Formula; Space group; Functional; Result
LaNi4CuH6 (lanthanum nickel copper hydride); P3m1; r2SCAN; total magnetic moment per atom 0.00 μ_B/atom
ordered K0.5Na0.5VO3; C2; r2SCAN+U; calculated direct band gap 3.66 eV